Calculated properties

interstitial carbon just below the aluminum-terminated (110) surface of Al₃Ti, 1.4 C atoms/nm², lowest-energy site 2.15–5 Å below the surface by rev-vdW-DF2 → height of C above the clean surface's top atoms -5.30 Å, distance from C to the nearest Al 2.00 Å, distance from C to the nearest Ti 2.01 Å, Bader charge of C -2.74 e